DFT results

| Compound | System | Functional | Remark | Result |
|---|---|---|---|---|
| beta-Si3N4 | Ge dopant on a N site (Ge_N), charge +3, on the N site with 3 Si at 1.73 to 1.74 Å, atom: N with 4 Si at 1.85 to 1.87 Å, 4.5 Å from the defect | r2SCAN ΔSCF | such values missed their lab check | N 1s XPS chemical shift vs. the equivalent site in the defect-free crystal 2.92 eV; N 1s core-level binding energy shift relative to the average over N sites in the perfect crystal 3.02 eV; initial-state term of ΔEB(N 1s) (defective minus perfect crystal, same site) 3.13 eV; ΔEB(N 1s) due to final-state effects (vs. the same site in the pristine host) -0.21 eV |
| α-cristobalite SiO2(101) with 4.9 single silanols per nm² | N atom (in C6H20InN3; bonded to H, 2 C and In; donating an H bond to O; one of 2 alike) of reacted In(NMe2)3 (turned into C6H20InN3 (with H2 from the slab, on O)), coverage 0.61 per nm² | PBEsol ΔSCF on r2SCAN+rVV10 geometries | not checked against measurements; other products may be lower | core-level N 1s binding-energy shift (relative to N bonded to 2 C and In in gaseous In(NMe2)3) 2.73 eV |